First-principles data

Q: What does ωB97M-V/SMD//B3LYP-D4 with no outer waters give for aqueous [Mg(C6H4O2)(OH)(H2O)2]⁻ (trigonal bipyramidal, singlet, ligand bound by 2 phenolic O; ligand, in any protonation state: catecholate)?
A: The IAO partial charge of Mg is 1.65 e, the total IAO partial charge on catecholate is -1.84 e, the IAO fragment charge of the hydroxido ligand is -0.90 e, the mean IAO partial charge on the H₂O ligands is 0.05 e and the highest IAO charge on any H atom is 0.432 e.